Calculated properties

At the MACE-MPA-0+D3(BJ) (machine-learned potential) level, CaZrO3 (space group Cmcm) shows a highest phonon frequency at q = 0 for the cell used in the calculation of 770.6 cm^-1. At the SevenNet-0 (machine-learned potential) level, Ag2HgS3SeSn (space group Pm, #6) shows a highest phonon frequency at q = 0 for the cell used in the calculation of 303.8 cm^-1 and a ΔE relative to the Cm configuration of 54.33 meV/atom. According to PET-OMAD-S (machine-learned potential), ordered Ge0.25Sn0.75Te0.25Se0.75 (space group Immm, #71) has a highest phonon frequency at q = 0 for the cell used in the calculation of 152.2 cm^-1. According to MACE-MPA-0 (machine-learned potential), CoIrNb2 (space group R-3m, #166) has a highest phonon frequency at q = 0 for the cell used in the calculation of 168.6 cm^-1. According to PBEsol, SrCaB4C4 (space group P4/nbm) has a highest phonon frequency at q = 0 for the cell used in the calculation of 1286 cm^-1, a ΔE relative to the I422 configuration of -12.27 meV/atom and a hole eff. mass (directional harmonic avg.) of 0.512 m0. At the MACE-MPA-0+D3(BJ) (machine-learned potential) level, KLaO6SnZr (space group P-42c, #112) shows a highest phonon frequency at q = 0 for the cell used in the calculation of 751.8 cm^-1 and a ΔE relative to the I-4 configuration of 14.88 meV/atom. At the PET-MAD-S 1.6 (machine-learned potential) level, Ag2CdS2Se2Sn (space group Ama2, #40) shows a highest phonon frequency at q = 0 for the cell used in the calculation of 304.3 cm^-1 and a ΔE relative to the Fmm2 configuration of 102.6 meV/atom. According to PET-MAD-S 1.6 (machine-learned potential), CaAgAsS4 (space group C2) has a highest phonon frequency at q = 0 for the cell used in the calculation of 411.6 cm^-1. According to SevenNet-l3i5 (machine-learned potential), CrPd2Ni (space group I-4m2) has a highest phonon frequency at q = 0 for the cell used in the calculation of 236.6 cm^-1. At the PET-OMAD-S (machine-learned potential) level, Br2I2K2Te (space group Amm2, #38) shows a highest phonon frequency at q = 0 for the cell used in the calculation of 172.7 cm^-1 and a ΔE relative to the Fmmm configuration of 13.67 meV/atom. At the MACE-MPA-0 (machine-learned potential) level, Sr2GeS3 (space group C2/c) shows a highest phonon frequency at q = 0 for the cell used in the calculation of 254.3 cm^-1. Experimentally, unstrained MnO (AF rB1 (rhombohedrally distorted B1), R-3m) has an ordered moment of 4.45 μB (for Mn). According to PBEsol, MnO (space group R-3m, #166) (-2.4% biaxial strain in the (0001) plane) has a highest phonon frequency at q = 0 for the cell used in the calculation of 441.1 cm^-1, a largest single-site spin moment (m_max) of 3.959 Bohr magnetons and a total energy per atom referenced to zero strain of 10.48 meV/atom. According to MACE-MPA-0 (machine-learned potential), CoSe (space group Fm-3m, #225) has a highest phonon frequency at q = 0 for the cell used in the calculation of 119.0 cm^-1. According to MACE-MPA-0 (machine-learned potential), Cr2N4TiV (space group Pm, #6) has a highest phonon frequency at q = 0 for the cell used in the calculation of 537.3 cm^-1 and a ΔE relative to the Pmmm configuration of -1.696 meV/atom. According to PET-OMat-S (machine-learned potential), BiSbTl2 (space group F-43m, #216) has a highest phonon frequency at q = 0 for the cell used in the calculation of 125.0 cm^-1 and a ΔE relative to the P-4m2 configuration of 1.148 meV/atom. According to PET-MAD-S 1.6+D3(BJ) (machine-learned potential), F6Na2Te (space group P-31m, #162) (P-31m order with 33% unlike pairs) has a highest phonon frequency at q = 0 for the cell used in the calculation of 513.8 cm^-1 and a ΔE relative to the P312 configuration of 364.3 meV/atom. At the PET-MAD-S 1.6 (machine-learned potential) level, AgAuGa2Se4 (space group Ama2, #40) shows a highest phonon frequency at q = 0 for the cell used in the calculation of 275.1 cm^-1 and a ΔE relative to the I-4 configuration of 60.66 meV/atom. At the SevenNet-0 (machine-learned potential) level, MoN2Zn (space group P-6m2, #187) shows a highest phonon frequency at q = 0 for the cell used in the calculation of 575.6 cm^-1 and a ΔE relative to the P63/mmc configuration of 182.8 meV/atom. According to HISS, Cs2H5Ni (space group P4/mmm, #123) has a highest phonon frequency at q = 0 for the cell used in the calculation of 1851 cm^-1. According to PET-OMat-S (machine-learned potential), SrCu2SiS4 (space group P-42c) has a highest phonon frequency at q = 0 for the cell used in the calculation of 465.3 cm^-1 and a ΔE relative to the I-42m configuration of 122.3 meV/atom. According to PET-OMat-S+D3(BJ) (machine-learned potential), ordered HgS0.25Se0.25Te0.5 (space group Ama2, #40) has a highest phonon frequency at q = 0 for the cell used in the calculation of 241.6 cm^-1 and a ΔE relative to the I-42m configuration of -3.572 meV/atom. According to PET-OMAD-S (machine-learned potential), ordered PbS0.25Se0.25Te0.5 (space group I4/mmm, #139) has a highest phonon frequency at q = 0 for the cell used in the calculation of 183.7 cm^-1 and a ΔE relative to the P4/mmm configuration of -14.91 meV/atom. According to MACE-MPA-0 (machine-learned potential), Mg2O3Ta (space group C2/m, #12) has a highest phonon frequency at q = 0 for the cell used in the calculation of 600.5 cm^-1. At the PET-OMat-S (machine-learned potential) level, Li2PbS2Se2Sn (space group P2, #3) (P2 order with 44% unlike pairs) (remark: doubtful) shows a highest phonon frequency at q = 0 for the cell used in the calculation of 364.8 cm^-1 and a ΔE relative to the C2 configuration of 5.646 meV/atom. According to SevenNet-0 (machine-learned potential), ordered Mg0.5Hg0.5S0.75Se0.25 (space group C2/m, #12) has a highest phonon frequency at q = 0 for the cell used in the calculation of 325.1 cm^-1. At the PET-OMat-S (machine-learned potential) level, BrCl3Cs2I2Sn (space group Cm, #8) shows a highest phonon frequency at q = 0 for the cell used in the calculation of 262.9 cm^-1 and a ΔE relative to the Fmm2 configuration of 1.799 meV/atom. At the MACE-MPA-0 (machine-learned potential) level, ordered TlAgSe0.5S0.5 (space group I-4m2, #119) shows a highest phonon frequency at q = 0 for the cell used in the calculation of 190.0 cm^-1 and a ΔE relative to the P4mm configuration of -0.010 meV/atom. At the SevenNet-l3i5 (machine-learned potential) level, AgMnNaTe2 (space group F222, #22) shows a highest phonon frequency at q = 0 for the cell used in the calculation of 141.6 cm^-1. At the SevenNet-0 (machine-learned potential) level, Ag2GaMnSe4 (space group Ama2, #40) shows a highest phonon frequency at q = 0 for the cell used in the calculation of 232.3 cm^-1 and a ΔE relative to the I-4 configuration of 13.94 meV/atom. According to MACE-MPA-0 (machine-learned potential), Ag2BeGeSe4 (space group Ama2, #40) has a highest phonon frequency at q = 0 for the cell used in the calculation of 538.0 cm^-1 and a ΔE relative to the I-4 configuration of 95.63 meV/atom. According to SevenNet-0 (machine-learned potential), F6Li2Te (space group P-31m, #162) (P-31m order with 33% unlike pairs) (remark: doubtful: it relaxed to a cell whose proportions differ from the given one's by over 8%) has a highest phonon frequency at q = 0 for the cell used in the calculation of 463.5 cm^-1 and an energy relative to the P-31m ordering with 67% unlike pairs of 464.1 meV/atom. At the optB88-vdW level, HNaSe (space group C2/m, #12) shows a highest phonon frequency at q = 0 for the cell used in the calculation of 2252 cm^-1 and a total energy with respect to the P4/nmm structure of 42.80 meV/atom.